Calculations on Sn at an W site in a-W<sub>39</sub>Si<sub>23</sub>N<sub>38</sub> (averaged over sites) with r2SCAN meta-GGA (remark: not checked against measurements; a learned potential made the glass; some hops end in hardly any well; sites were chosen for an easy hop of the host's atom) yield a barrier to hop into a neighbouring W vacancy of 1.42 eV.
Calculations on Na on W's site in amorphous W39Si23N38 (mean over sites) with r2SCAN meta-GGA (remark: not checked against measurements; a learned potential made the glass; only 2 sites gave a value; sites were chosen for an easy hop of the host's atom) yield a barrier to hop into a neighbouring W vacancy of 0.67 eV.